According to r2SCAN, tetragonal ZnAuCuNb (P4mm) has an average net Bader charge per Nb atom of 0.90 e, an average net Bader charge per Cu atom of -0.48 e, an average net Bader charge per Au atom of -0.74 e and an average net Bader charge per Zn atom of 0.32 e. According to r2SCAN, monoclinic Cu2PdSr2 (C2/m) has an average net Bader charge per Sr atom of 1.32 e, an average net Bader charge per Pd atom of -1.16 e and an average net Bader charge per Cu atom of -0.74 e. At the r2SCAN level, monoclinic Au8Ag3Cu2 (P2/m) shows an average net Bader charge per Cu atom of 0.35 e, an average net Bader charge per Ag atom of 0.24 e and an average net Bader charge per Au atom of -0.18 e. At the r2SCAN+rVV10 level, triclinic PdRbI2Br6 (P1) shows an average net Bader charge per Rb atom of 0.87 e, an average net Bader charge per Pd atom of 0.65 e, an average net Bader charge per I atom of 0.21 e and an average net Bader charge per Br atom of -0.32 e. According to r2SCAN, rhombohedral UY3Na3S8 (R-3m) has an average net Bader charge per Na atom of 0.87 e, an average net Bader charge per Y atom of 2.04 e, an average net Bader charge per U atom of 2.12 e and an average net Bader charge per S atom of -1.36 e. At the r2SCAN+rVV10 level, orthorhombic Sb2Se3 (Fdd2) shows an average net Bader charge per Sb atom of 0.97 e and an average net Bader charge per Se atom of -0.64 e. At the r2SCAN level, tetragonal In3AuPd4 (P4/mmm) shows an average net Bader charge per Pd atom of -0.44 e, an average net Bader charge per Au atom of -0.36 e and an average net Bader charge per In atom of 0.71 e. At the r2SCAN+U level, monoclinic CoZnSi2O6 (C2/c) shows an average net Bader charge per Zn atom of 1.37 e, an average net Bader charge per Co atom of 1.45 e, an average net Bader charge per Si atom of 3.33 e and an average net Bader charge per O atom of -1.58 e.